Calculated properties

- a rearranged form of fluorinated monoclinic HfO2(-111), with F, after adsorbing 4.6 HF per nm², 1.31 nm² cell: RPBE//r2SCAN+rVV10 (remark: a rebuilt layer, which a real surface needn't reach) surface-modification-induced change in vacuum level relative to the electrostatic potential at the slab center -1.05 eV
- initially bare rutile GeO2(110), after replacing 5.6 O per nm² by S, 1.07 nm^2 surface supercell: r2SCAN+rVV10 (remark: a rebuilt layer, which a real surface needn't reach; sensitive to the slab's thickness) surface-modification-induced change in vacuum level relative to the electrostatic potential at the slab center -0.18 eV
- GaN (10-10) slab with every top Ga bonded to one OH and every top N to one H, after swapping 2.0 OH/nm² for Cl, 0.99 nm^2 surface supercell: rev-vdW-DF2//r2SCAN+rVV10 surface-modification-induced change in vacuum level relative to the electrostatic potential at the slab center 0.49 eV
- initially bare Cu$_{2}$O(111) with 7.3 O per nm² removed and 2 Cl put in place of each, 1.24 nm^2 surface supercell: r2SCAN+rVV10 (remark: a rebuilt layer, which a real surface needn't reach) surface-modification-induced change in vacuum level relative to the electrostatic potential at the slab center 1.31 eV